Simulation summary

Al(N(CH3)2)(iPr-amd) adsorbed on Al/Cu-terminated θ-CuAl2(101), iPr-amd: N,N'-diisopropylacetamidinate; rev-vdW-DF2; nearest surface Cu distance from adsorbate Al 2.34 Å; shortest Al-Al bond length at the adsorbate/surface interface 2.86 Å; nearest surface Al distance from adsorbate N 1.99 Å; internal Al-C bond length of the adsorbate 2.34 Å; longest intra-adsorbate C-C bond length 1.53 Å; longest Al-N bond length in the adsorbate 1.98 Å